We ran MS0 on Ga2AlP2As [P3m1] and found that its volume per atom is 21.2 Å^3/atom.
When CdZn4SeTe4 [R3m] is calculated with DFT-PBEsol (remark: without LO-TO splitting), the highest optical phonon frequency at Γ is 219 cm^-1.